DFT results

## Zr6InSn in P-6m2
DFT (r2SCAN) results
ε_2 at 3 eV excluding the intraband (Drude) term: 14
ε_2 at 5 eV excluding the intraband (Drude) term: 7.3

## Zn₂HfCl₈ in C2/m
r²SCAN+rVV10 results
DOS effective mass m_d* of the conduction band: 11 mₑ
N_c at 300 K: 9.8e+20 cm^-3
E_CB2 − E_CB1: 0.56 eV
effective mass of a hole (m*_h): 2.1 mₑ
m_dh*: 4.9 mₑ
valence-band effective DOS at 300 K: 2.7e+20 cm^-3

## NH4V3O7 in P-1
r²SCAN+U+rVV10 results
atomic volume: 9.7 Å3/atom

## Cu₂Au₃Ga in Cmmm
DFT (r2SCAN) results
plasma frequency: 7.82 eV
root mean square (RMS) electron velocity on the Fermi surface: 11.1 ×10⁵ m/s
bulk resistivity × electron mean free path: 9.13 ×10⁻¹⁶ Ω m²
minimum plasma frequency: 7.72 eV
largest principal plasma frequency: 7.92 eV
ρ × λ (best axis): 8.94 ×10⁻¹⁶ Ω m²

## RbCO₃ in C2/c
r²SCAN shifted to the HSE06 gap results
direct-transition absorption onset at α = 1 × 10⁴ cm⁻¹: 6.82 eV
theoretical onset energy in excess of the band gap E_g: 0.01 eV
direct-transition absorption onset at α = 10 × 10⁴ cm⁻¹: 6.84 eV
optical absorption coefficient for vertical transitions at a wavelength of 589 nm: 0.00 per μm
maximum theoretical PV efficiency for a 0.5-micrometer-thick absorber (direct absorption only): 0.0 %

## RbNaLiAs in R3m
r²SCAN+rVV10 results
ΔE(VB1–VB2): 0.00 eV

## Hf4ZnGa3 in Pmm2
DFT (r2SCAN) results
nearest-neighbour Zn–Ga distance: 2.48 angstrom
first-neighbor distance r(Ga–Ga): 2.49 angstrom
nearest-neighbour Hf–Ga distance: 2.77 angstrom
nearest-neighbour Hf–Zn distance: 2.78 angstrom

## Rb3Cr2SnBr9 in P-3m1
r²SCAN+U+rVV10 results
absolute value of the spin moment μ_S at the Cr site (SOC included): 3.69 Bohr magnetons
net spin magnetic moment including spin–orbit interaction: 8.00 μB per formula unit

## CeAgBiS₄ in Imma
r²SCAN+rVV10 results
B/G: 3.75
longitudinal acoustic velocity: 3.89 km/s
transverse sound velocity: 1.72 km/s
v_m: 1.95 km/s
Debye temperature (Θ_D): 196 K
minimum lattice thermal conductivity κ_min: 0.47 W/mK

## PdPtZn in Cm
DFT (r2SCAN) results
nearest-neighbour Pd–Zn distance: 2.59 angstrom
nearest-neighbour Pt–Zn distance: 2.59 angstrom

## La₂Y₂CBi₂ in I4/mmm
r²SCAN+rVV10 results
ρλ product along the least favorable axis: 31.3 ×10⁻¹⁶ Ω m²
degree of transport spin polarisation: 17 %

## MnF6 in P-1
r²SCAN+U+rVV10 results
magnetic moment: 0.14 μB/atom